Simulation summary

When Nb3O24P6Y in R3, #146 is calculated with DFT-r2SCAN (remark: without LO-TO splitting), the ω_max(Γ) is 1281 cm^-1. When Ba4BiInO8 in Cmmm is calculated with DFT-r2SCAN (remark: has imaginary modes; without LO-TO splitting), the ω_max(Γ) is 664 cm^-1. When Ge2OF2 in C2/m is calculated with r²SCAN+rVV10 (remark: has imaginary modes; without LO-TO splitting), the ω_max(Γ) is 691 cm^-1. When Al2AsP in P-4m2, #115 is calculated with DFT-r2SCAN (remark: without LO-TO splitting), the ω_max(Γ) is 417 cm^-1. When SrGe3Se4 in Pm is calculated with r²SCAN+rVV10 (remark: without LO-TO splitting), the ω_max(Γ) is 251 cm^-1. We ran DFT-r2SCAN on N4Sr4Zr in P-1, #2 (remark: without LO-TO splitting) and found that its ω_max(Γ) is 662 cm^-1. When Al2HgS4 in I-4, #82 is calculated with DFT-r2SCAN (remark: without LO-TO splitting), the ω_max(Γ) is 452 cm^-1. When Al2SiO4F2 in Pnma is calculated with DFT-r2SCAN (remark: without LO-TO splitting), the ω_max(Γ) is 1013 cm^-1.